Simulation summary

With Boltzmann equation in r2SCAN+rVV10, we obtain for cesium silver chloride (CsAgCl₄) (space group C2/c) a ⟨Γ/ω⟩ (phonon BTE, r2SCAN, 300 K) of 8.20 %.